Computed values

We ran DFT-r2SCAN on hexagonal Al1 C1 Nb1 Zr1 (#186) and found that its intensity reflection coefficient at 450 nm is 50 %, its intensity reflection coefficient at 550 nm is 45 %, its intensity reflection coefficient at 633 nm is 46 % and its intensity reflection coefficient at 650 nm is 46 %.
We ran DFT-r2SCAN on tetragonal Ga1 In1 Sc6 (#123) and found that its intensity reflection coefficient at 450 nm is 36 %, its intensity reflection coefficient at 550 nm is 54 %, its intensity reflection coefficient at 633 nm is 60 % and its intensity reflection coefficient at 650 nm is 60 %.
When orthorhombic Ni2 Rh1 Ta1 (#38) is calculated with DFT-r2SCAN, the intensity reflection coefficient at 450 nm is 60 %, the intensity reflection coefficient at 550 nm is 61 %, the intensity reflection coefficient at 633 nm is 60 % and the intensity reflection coefficient at 650 nm is 61 %.
We ran DFT-r2SCAN on La2RuZn2 (C2/m) and found that its intensity reflection coefficient at 450 nm is 56 %, its intensity reflection coefficient at 550 nm is 58 %, its intensity reflection coefficient at 633 nm is 59 % and its intensity reflection coefficient at 650 nm is 59 %.
When tetragonal Al1 Ga5 Zr4 (#83) is calculated with DFT-r2SCAN, the intensity reflection coefficient at 450 nm is 50 %, the intensity reflection coefficient at 550 nm is 52 %, the intensity reflection coefficient at 633 nm is 52 % and the intensity reflection coefficient at 650 nm is 52 %.
We ran DFT-r2SCAN on tetragonal Co1 Fe1 Pt2 (#123) and found that its intensity reflection coefficient at 450 nm is 64 %, its intensity reflection coefficient at 550 nm is 62 %, its intensity reflection coefficient at 633 nm is 61 % and its intensity reflection coefficient at 650 nm is 61 %.
When trigonal Ni2 Si2 Zn1 (#164) is calculated with DFT-r2SCAN, the intensity reflection coefficient at 450 nm is 50 %, the intensity reflection coefficient at 550 nm is 48 %, the intensity reflection coefficient at 633 nm is 46 % and the intensity reflection coefficient at 650 nm is 46 %.
When hexagonal Cu2 Si1 Sn1 Y2 (#187) is calculated with DFT-r2SCAN, the intensity reflection coefficient at 450 nm is 31 %, the intensity reflection coefficient at 550 nm is 46 %, the intensity reflection coefficient at 633 nm is 59 % and the intensity reflection coefficient at 650 nm is 62 %.
We ran DFT-r2SCAN on rhombohedral P1 Sc2 Te1 (#166) and found that its intensity reflection coefficient at 450 nm is 32 %, its intensity reflection coefficient at 550 nm is 33 %, its intensity reflection coefficient at 633 nm is 35 % and its intensity reflection coefficient at 650 nm is 36 %.
We ran DFT-r2SCAN on monoclinic Ca3 Ga3 Rh1 (#12) and found that its intensity reflection coefficient at 450 nm is 51 %, its intensity reflection coefficient at 550 nm is 55 %, its intensity reflection coefficient at 633 nm is 56 % and its intensity reflection coefficient at 650 nm is 56 %.
We ran DFT-r2SCAN on tetragonal Au4 Ge3 Si1 Sr2 (#115) and found that its intensity reflection coefficient at 450 nm is 46 %, its intensity reflection coefficient at 550 nm is 48 %, its intensity reflection coefficient at 633 nm is 56 % and its intensity reflection coefficient at 650 nm is 57 %.
We ran DFT-r2SCAN on hexagonal Ga1 In1 Ir1 (#189) and found that its intensity reflection coefficient at 450 nm is 51 %, its intensity reflection coefficient at 550 nm is 60 %, its intensity reflection coefficient at 633 nm is 63 % and its intensity reflection coefficient at 650 nm is 63 %.
We ran DFT-r2SCAN on monoclinic In1 N1 Zr3 (#12) and found that its intensity reflection coefficient at 450 nm is 52 %, its intensity reflection coefficient at 550 nm is 54 %, its intensity reflection coefficient at 633 nm is 54 % and its intensity reflection coefficient at 650 nm is 54 %.
When La3Au4Ge4 (C2/m) is calculated with DFT-r2SCAN, the intensity reflection coefficient at 450 nm is 45 %, the intensity reflection coefficient at 550 nm is 47 %, the intensity reflection coefficient at 633 nm is 49 % and the intensity reflection coefficient at 650 nm is 49 %.
When hexagonal Al5 Sr4 (#194) is calculated with DFT-r2SCAN, the intensity reflection coefficient at 450 nm is 49 %, the intensity reflection coefficient at 550 nm is 55 %, the intensity reflection coefficient at 633 nm is 55 % and the intensity reflection coefficient at 650 nm is 54 %.
When hexagonal Ag3 Au3 In1 (#176) is calculated with DFT-r2SCAN, the intensity reflection coefficient at 450 nm is 59 %, the intensity reflection coefficient at 550 nm is 82 %, the intensity reflection coefficient at 633 nm is 86 % and the intensity reflection coefficient at 650 nm is 87 %.